First-principles data

When Pt$_{3}$Ge (101) deposited on PrMg (111) is calculated with r²SCAN+rVV10, the work of separation is 4.87 J/m², the shortest distance across is 2.61 Å and the contact potential is 2.89 eV.
When Fm-3m Ir2P(110) on C2/m Nb2Se(100) is calculated with r²SCAN+rVV10, the work of separation is 2.66 J/m², the shortest distance across is 2.47 Å and the contact potential is 1.14 eV.
We ran r²SCAN+rVV10 on Pnma YF3(010) on P3121 Te(10-10) and found that its work of separation is 0.22 J/m², its shortest distance across is 3.08 Å and its interface dipole is 0.03 eV.
When W(110) on Y2SiO5(−111) (X2 oxyorthosilicate structure) is calculated with r²SCAN+rVV10 (remark: this method failed a lab check: a work of adhesion's change between two substrates), the work of separation is 1.42 J/m², the work of adhesion (at most twice the metal's surface energy) is 1.42 J/m² and the contact angle is 130 degrees.
We ran r²SCAN+rVV10 on ZrOS (110) deposited on Sr$_{2}$Ta$_{2}$O$_{7}$ (010) and found that its work of separation is 1.33 J/m², its shortest distance across is 2.16 Å and its interface dipole is 1.46 eV.
When SrGa$_{4}$ (101) deposited on Ba$_{2}$TiO$_{4}$ (010) is calculated with r²SCAN+rVV10 (remark: this method failed a lab check: work of separation), the work of separation is 0.72 J/m².
We ran r²SCAN+rVV10 on AgMg(110) on NiGe(210) (MnP structure) and found that its work of separation is 2.08 J/m², its work of adhesion (at most twice the metal's surface energy) is 2.08 J/m², its contact angle is 24 degrees and its spacing is 1.70 Å.
We ran r²SCAN+rVV10 on La$_{2}$SiO$_{5}$ (010) deposited on Te$_{3}$SeO$_{8}$ (001) and found that its work of separation is 0.75 J/m², its shortest distance across is 2.16 Å and its interface dipole is 0.21 eV.
When NiGe (101) deposited on CaF$_{2}$ (111) is calculated with r²SCAN+rVV10 (remark: this method failed a lab check: work of separation), the work of separation is 0.33 J/m².
When LuTaO$_{4}$ (010) deposited on BaWO$_{4}$ (101) is calculated with r²SCAN+rVV10, the work of separation is 0.60 J/m², the shortest distance across is 2.24 Å and the interface dipole is 2.02 eV.
When a Cu (111) coating on VN (001) is calculated with r²SCAN+rVV10, the work of separation is 1.78 J/m², the work of adhesion (at most twice the metal's surface energy) is 1.78 J/m², the contact angle is 92 degrees and the spacing is 2.22 Å.
When LaZn$_{5}$ (10$\bar{1}$0) deposited on Sr$_{2}$Nb$_{2}$O$_{7}$ (010) is calculated with r²SCAN+rVV10 (remark: this method failed a lab check: work of separation), the work of separation is 1.33 J/m².